According to PET-MAD-S 1.6 (machine-learned potential), a neutral W-on-Ta antisite (next to 9 Ta and 5 W) in tetragonal Ta4W3 in I4/mmm (35-atom simulation cell, W-rich chemical potentials) has a formation energy of -0.2 eV. According to SevenNet-0+D3(BJ) (machine-learned potential), tetragonal ScGe2TaO8 in I-4m2 has a formation energy of -2.4 eV/atom. At the SCAN+rVV10 level, cubic ScPt4Au in F-43m shows a density of states within about 0.4 eV of the Fermi level of 0.531 states/eV per atom. At the r²SCAN level, Pt substituting for Ge in Cu2ZnGeTe4 in I-42m (1 in 4) (remark: doubtful) shows a substitution energy of 0.5 eV. At the PBEsol level, orthorhombic KGaH2 in Cmcm shows a formation energy of -0.2 eV/atom. At the HISS level, the (100) monoclinic MgTl2Cl4 surface in C2/m (11.6 Å thick) shows an electron affinity of 2.8 eV. At the PBEsol level, the (110) orthorhombic CoCrP2 surface in Pmc21 (8.2 Å thick) shows a work function of 5.1 eV. According to LDA, a film, in (110) orientation, of CrIr4 (approx. thickness: 8 Å, orientation: {210} (parent cubic basis)) (remark: doubtful) has a work function of 5.3 eV. At the r²SCAN level, the (11-20) trigonal In2Al2NP3 surface in P3m1 (5.8 Å thick) shows a mean distance to the nearest neighbour of 2.252 Å, a distance between the film's outermost nuclei of 4.636 Å and a shortest distance between two atoms of 2.064 Å. At the r²SCAN level, a Cu-for-Mn substitution in orthorhombic Ca2MnSe3 in Cmcm (1 of 6 replaced) shows a theoretical widest gap near the Fermi level of 1.269 eV and a theoretical gap between filled and empty levels of 0.000 eV. At the r²SCAN level, orthorhombic PdAgO3 in Cmmm (remark: doubtful: the average over energy may be far from the value at the Fermi level itself, and can even change the other way) shows a density of states within about 0.4 eV of the Fermi level of 0.382 states/eV per atom. At the PBEsol+SOC level, cubic NbCoNiAl in F-43m shows a magnetic moment of 0.2 μB/atom. At the HSE06 level, the (100) triclinic Au4InSi surface in P-1 (13.4 Å thick) (remark: doubtful: the cells may differ in a second way, such as a distortion that only some of them made, so their differences needn't come from the stated change) shows a work function of 4.5 eV. At the r²SCAN level, rhombohedral CaIr2RhAl4 in R-3m shows a volume of 17 Å³/atom. According to PET-OMAD-S (machine-learned potential), a neutral vacant Pd site (site 1 of 3) in tetragonal La2Pd4Ge3Si in P-4m2 (30-atom cell, chemical potentials of the pure elements) has a formation energy of 1.7 eV. At the HSE06 level, the (100) surface of NaCaClBr2 in Cmcm (6.2 Å film) shows a theoretical band gap of 4.8 eV. At the DD-r2SCANH level, an In-for-Si substitution (site 1 of 2) in tetragonal MgBeSi2P4 in I-4 (1 of 10 replaced) (remark: doubtful: the cells may be in different spin or electronic states, so their differences needn't come from the stated change) shows a theoretical widest gap near the Fermi level of 1.766 eV. According to PET-MAD-S 1.6 (machine-learned potential), a Zr-for-vanadium substitution in cubic V3Ni in Pm-3n (1 of 24 replaced) has a substitution energy of 1.0 eV. At the PBEsol level, TiTaWAl in P4mm shows a density of states within about 0.2 eV of the Fermi level of 0.568 states/eV per atom, a mean Fermi velocity of 2.957 10⁵ m/s, a shear modulus (Hill average) of 80.30 GPa, a Young's modulus (Hill average) of 209.2 GPa, an elastic constant C11 of 274.6 GPa and an elastic constant C12 of 147.9 GPa. According to r2SCAN+D4, the (0001) rhombohedral GaAlP2 surface in R-3m (12.9 Å thick) has a surface energy of 1.7 J/m2. According to PBEsol, HgGa4P4Se in R3m has an electron effective mass of 0.08 m_e. According to SevenNet-0 (machine-learned potential), a N-for-P substitution (next to 4 In) in monoclinic In2Ga5P3Sb4 in Cm (1 of 9 replaced) has a substitution energy of 1.5 eV. At the LDA level, Co substituting for B in Tl3BS3 in P21/m (1 in 4) (remark: doubtful: it includes the strain energy of another functional's geometry) shows a substitution energy of 1.8 eV. At the MACE-MPA-0 (machine-learned potential) level, tetragonal BaZnSe2 in P42/m shows a volume of 37 Å³/atom.